InAs (F-43m), Ti on In's site at the antiphase boundary on (110), after sliding sideways from the ideal structure, charge +1 | DFT-r2SCAN | Bader charge of Ti (on the site nearest the fault plane) 1.40 e | distance from Ti to its nearest atom (on the site nearest the fault plane) 2.455 Å | Bader charge of Ti (far from the fault) 1.55 e | distance from Ti to its nearest atom (far from the fault) 2.491 Å
Si0.5Ge0.5(100)-(2×1), with one H on each dimer atom, etch step (*Si)2(*SiH)Ge(OH) + H2O(g) + H2O(g) → (*Si)(*SiH)Ge(OH)2 + *SiH + H2O(g) (H2O breaking the Ge-Si back bond, with a second H2O as the proton's relay), at the Ge that starts bonded to O at 1.81, Si at 2.40, Si at 2.41 and Si at 2.46 Å, whose 2.41 Å bond breaks, 1.22 nm² cell | r2SCAN+rVV10 (remark: its k-points omit Γ, so the gap may be too wide; one random arrangement of the alloy) | lowest unoccupied level of the slab (after the step, with any gaseous product gone, relative to vacuum) -3.34 eV